DFT results

Q: What does SevenNet-l3i5 (machine-learned potential) give for a Lu(Ca) center in CCa2O6Si (R32) (on 1 of 8 sublattice sites)?
A: The substitutional energy is -1.84 eV.

Task: estimate the r²SCAN result for a N(C) center (site 2 of 3) in C5Ti8 (R-3m) (on 1 of 10 sublattice sites).
Answer: substitutional energy -2.09 eV

Q: What does PW91 give for a F(O) center in cuprite-type Ag2O (on 1 of 8 sublattice sites) (remark: doubtful: it includes the strain energy of another functional's geometry)?
A: The substitutional energy is -0.41 eV.

Q: What does GGA-PBEsol give for a Ni(Co) center in orthorhombic CoP (on 1 of 16 sublattice sites)?
A: The substitutional energy is 0.59 eV.

Task: estimate the GGA-PBEsol result for a Ge(Al) center (site 2 of 2) in Al3As4Ga (P-3m1) (on 1 of 12 sublattice sites).
Answer: substitutional energy 0.85 eV

Q: What does r²SCAN give for a Zr(Y) center in Ge3Y (C2/c) (on 1 of 8 sublattice sites)?
A: The substitutional energy is 0.48 eV.

Task: estimate the GGA-PBE result for a Zr(Lu) center in In3Lu (Pm-3m) (on 1 of 8 sublattice sites) (remark: doubtful: it includes the strain energy of another functional's geometry).
Answer: substitutional energy 0.49 eV

Task: estimate the GGA-PBE result for a Cu(Pd) center in Pb2Pd (I4/mcm) (on 1 of 8 sublattice sites).
Answer: substitutional energy 0.80 eV